{"compound": "amorphous Si3N4 with surface densities of 4.3 NH2 and 4.3 NH per nm²", "system": "reaction Ru(dmbd)(CO)3 → RuC9H10O3(NH2)* (in which the surface's Si-N bond parts, with what it took from the surface in brackets; Ru(dmbd)(CO)3 = tricarbonyl(2,3-dimethylbutadiene)ruthenium), 1.16 nm² cell", "method": "r2SCAN+rVV10", "remark": "its edge-sharing tetrahedra may be unusually reactive; one patch of a glass that a learned potential made; the slab has a lower form", "O-Si distance of the bond formed in the reaction, in the product geometry [Å]": 1.68, "C-N distance of the bond formed in the reaction, in the product geometry [Å]": 1.33}
{"compound": "amorphous SiO2 with 4.1 OH per nm²", "system": "reaction C3H9OSi* + H* → C3H10OSi at a full inhibitor layer of (dimethylamino)trimethylsilane (bound by SiMe3(NMe2) + H* → SiC3H9* + C2H7N; 2.8 per nm²), 1.45 nm² cell", "method": "r2SCAN+rVV10", "remark": "one patch of a glass that a learned potential made; the slab has a lower form", "O-Si distance of the bond formed in the reaction, in the product geometry [Å]": 1.64}